Computed values

| Crystal | Space group | Method | WF [eV] |
|---|---|---|---|
| Pt4Mg2Si3 (150) | #64 | r²SCAN | 4.55 |
| FeMn (001) | #51 | r²SCAN | 4.06 |
| TaAs (110) | #109 | r²SCAN | 4.13 |
| Pd2Li6Si (22-43) | #166 | r²SCAN | 3.16 |